First-principles data

According to DD-PBE0, CaInSCl (R3m) has a theoretical minimum vertical band gap of 3.708 eV.
At the HSE06 level, Sr3Ca2Bi2O2 (P-4m2) shows a theoretical minimum vertical band gap of 1.194 eV.